rev-vdW-DF2 gives the bond-breaking step that turns adsorbed SiH2F into adsorbed SiH2 plus fluorine adatom on Co/Si-terminated CoSi2(110) (remark: not checked against measurements) a reaction energy with each species adsorbed separately of 0.22 eV.

optB88-vdW//rev-vdW-DF2 predicts that cyclo[C(CH3)CH(O)CHCHCH]* → cyclo[C(CH3)CH(O)CHCCH]* + H* on Ir(100) (remark: not checked against measurements) has a reaction energy with each species adsorbed separately of 0.36 eV.

optB88-vdW//rev-vdW-DF2 gives the decomposition of surface-bound CHCHCHCHCHCH to surface-bound CHCHCHCHCHC and hydrogen adatom on Pt(111) (remark: not checked against measurements) a reaction energy with each species adsorbed separately of 0.03 eV.

RPBE//rev-vdW-DF2 gives the dissociation of adsorbed HCOOH to adsorbed HCO and OH on the Mo(321) surface with CO preadsorbed at a coverage of 9.0 nm⁻² (1.11 nm² surface supercell) (remark: not checked against measurements; the surface itself rearranges; the layer rearranges into a higher form than its reference, and a lower one may exist; the layer has a lower arrangement that the search missed; the search may have missed a lower arrangement of the layer) a reaction energy with each species adsorbed separately of -0.98 eV.

optB88-vdW//rev-vdW-DF2 predicts that the elementary step SiH2Cl2(ads) → SiH2Cl(ads) + Cl(ads) on CH2CHCH2-precovered (2.9 nm⁻²) δ-Ni2Si(100) with Ni termination, indexed in the b < a < c setting (1.05 nm² surface supercell) (remark: not checked against measurements; the layer rearranges into a higher form than its reference, and a lower one may exist) has a reaction energy with each species adsorbed separately of -0.23 eV.

rev-vdW-DF2 gives the reaction Cu(CH3)* → Cu* + CH3* on Al/Cu-terminated θ-CuAl2(101) (remark: this method puts whole depositions too far uphill) a reaction energy with each species adsorbed separately of -0.26 eV.

r2SCAN+rVV10//rev-vdW-DF2 predicts that the decomposition of surface-bound CH3CH2OH to surface-bound CH3CHOH and H on Rh(111) with 9.9 coadsorbed F atoms per nm² (1.01 nm² surface supercell) (remark: not checked against measurements; includes a transfer of charge that depends on the cell, and is probably overstated; the slab's lower magnetic state isn't used) has a reaction energy with each species adsorbed separately of -0.18 eV.

r2SCAN+rVV10//rev-vdW-DF2 gives the surface reaction CH2CNCH2* → CH2NCCH* + H* over η2-CuAl(001) (Al/Cu termination, b < c < a setting) (remark: not checked against measurements) a reaction energy with each species adsorbed separately of 0.53 eV.

rev-vdW-DF2 gives the Si2H6* → 2 SiH3* reaction on the mixed nickel/silicon-terminated NiSi(111) carrying 1.7 CH2CHCH2 nm⁻² (1.16 nm² surface supercell) (remark: not checked against measurements; an adsorbed state may be short-lived; it may split as it lands) a reaction energy with each species adsorbed separately of -1.37 eV.

rev-vdW-DF2//r2SCAN+rVV10 predicts that the etch step (*Ge)(*GeF)(*Si)SiF → the surface without it + SiF2(g) (SiF2 leaving, with its neighbour's F; once the site has reacted with 1 F2) on bare Si0.5Ge0.5(100) with buckled dimers (p(2×2)) (1.22 nm² supercell) (remark: r2SCAN+rVV10 missed its lab check on desorption; for the first to leave a perfect terrace; one random arrangement of the alloy) has a ΔE for the reaction giving separated products of 2.60 eV and an E_des of the gaseous product of 0.52 eV.

optB88-vdW//rev-vdW-DF2 gives CH2CHCHC_ads → CHCHCHC_ads + H_ads on aluminum-terminated Ni2Al3(10-11) (remark: not checked against measurements) a reaction energy with each species adsorbed separately of -0.02 eV.

HSE06-D3(BJ)//r2SCAN+rVV10 gives the etch step (*NH)(*O)SiF2 + HF(g) + H2O(g) → (*NH)SiF3 + *OH + H2O(g) (HF breaking the Si-O back bond, with H2O as the proton's relay; once the site has reacted with 1 HF) on amorphous Si2N2O with 1.7 NH2, 3.4 OH and 3.4 NH per nm² (at the Si that starts bonded to F at 1.58, F at 1.60, O at 1.62 and N at 1.68 Å, whose 1.62 Å bond breaks, 1.18 nm² cell) (remark: not checked against measurements; its edge-sharing tetrahedra may be unusually reactive; one patch of a glass that a learned potential made; one site of one small amorphous model; the surface is metastable, as it has a lower form) a reaction energy from separated reactants to separated products of -0.27 eV and an energy of reaction from infinitely separated reactants to surface-bound products prior to desorption of -0.72 eV.